Simulation summary

Within r²SCAN + T-matrix and Boltzmann transport, Te on C's site in 3C-SiC in F-43m (charge +2, no free-carrier scattering, 1e20 defects/cm³) (remark: this method missed its lab check on dopants that give free carriers; the defect's scattering is probably a little low; may not be converged in the phonon mesh) is found to have a reduction of the lattice thermal conductivity at 300 K of 65 % and an added thermal resistivity at 300 K of 3.7 m K/kW.